Simulation summary

[GFN1-xTB (tight binding)] GeSi11 (space group No. 5), +0.75% shear strain between [100] and [010]: hole mass (harmonic mean over directions) = 0.295 m_e, energy relative to the unstrained cell = 0.218 meV/atom, shear stress = 0.422 GPa